Al2 O6 Sr1 Ti1 in No. 155; PBE; m<sub>h</sub>* (harmonic average over directions) 1.376 m_0
Cs2Ge2Br3I3 in Cm; PBEsol; m<sub>h</sub>* (harmonic average over directions) 0.054 m_0